r²SCAN run on amorphous InGaZnO4 with a low mass density of 5.24 g cm⁻³, Zn atom (bonded to 4 O; 3.43 Å from the defect) at interstitial H (charge +1; as a hydroxyl; nearest metals Ga at 2.4 Å, In at 2.6 Å, Zn at 3.2 Å, Zn at 3.4 Å and Ga at 3.8 Å) (remark: not checked against measurements; a learned potential made the glass; the structure isn't a minimum in HSE06; without the cell's charged background, about 0.2 eV higher per unit of positive charge; with the core hole its sign may differ) finished: Zn 1s binding energy shift in the initial-state approximation, relative to the Zn mean in the pristine film = -0.13 eV, initial-state contribution to the Zn 1s binding energy shift, referenced to the same atom with no defect present = 0.13 eV